Calculated properties

Crystal; System; Functional; Remark; Minimum non-bonding separation of adsorbate F from surface Ni [Å]; Maximum change in Si–F bond length upon adsorption [Å]
SiF4 adsorbed on bare NiSi(010), in the setting Pnma, whose b is the shortest axis; coverage 0.89 per nm², intact; r2SCAN+rVV10; "the thin slab distorts; the surface is metastable, as it has a lower form; at best metastable, as a reacted form is lower in r2SCAN+rVV10"; 2.78; 0.008